RbSb2O8P (space group #15) | r2SCAN | shear modulus μ: 56.3 GPa | Young's modulus: 140 GPa | Poisson's ratio ν: 0.24 | mass density: 4.83 g/cm³ | bulk modulus: 88.1 GPa | A^U: 0.28